crystal; symmetry; functional; result
cesium magnesium zinc fluoride Cs₂MgZnF₆; R3̄m, #166; r2SCAN; "effective mass of electrons in the (001) plane 0.55 m₀; me*[001] 0.60 m₀"
manganese zinc hydride MnZn₂H₅; Imm2, #44; r2SCAN; "me*[001] 1.3 m₀; me* along b 1.5 m₀; electron effective mass me* along the a direction 6.2 m₀"
HgCrIO₆; P312, #149; r2SCAN; "effective mass of electrons in the (001) plane 0.46 m₀; me*[001] 0.37 m₀"
YAgSiS₄; P2₁/m, #11; r2SCAN; "electron effective mass me* at 20° to [101̄] 0.33 m₀; me* along b 0.94 m₀; electron effective mass me* at 11° to [101] 8.1 m₀"
Rb3Cr(OH)6; R-3c; r2SCAN+U; "effective mass of electrons in the (001) plane 0.58 m₀; me*[001] 0.49 m₀"
SrCdSbH; P3m1, #156; r2SCAN; "effective mass of electrons in the (001) plane 0.22 m₀; me*[001] 0.53 m₀"
silver chromium zirconium sulfide AgCrZrS₄; P2, #3; r2SCAN; "me* along b 0.58 m₀; me* at 18° from the ab-plane normal 1.9 m₀; me* (18° from [100]) 2.0 m₀"
barium copper iridium oxide Ba₂CuIrO₆; I4/m, #87; r2SCAN; "effective mass of electrons in the (001) plane 1.2 m₀; me*[001] 13 m₀"
KLiSiP2; C2/m; r2SCAN; "me* along b 0.12 m₀; me* at 8° from the ab-plane normal 1.4 m₀; me* (8° from [100]) 5.7 m₀"
Ag₃(NO₃)₂(N₃); Cmc2₁, #36; r2SCAN; "me*[001] 1.1 m₀; me* along b 2.7 m₀; electron effective mass me* along the a direction 16 m₀"
C13H11CuNO4; Cc; r2SCAN+rVV10; me* (5° from [100]) 25 m₀
RbBiClF₃; C2/m, #12; r2SCAN; "me* (5° from [100]) 0.86 m₀; me* along b 1.1 m₀; me* at 5° from the ab-plane normal 1.6 m₀"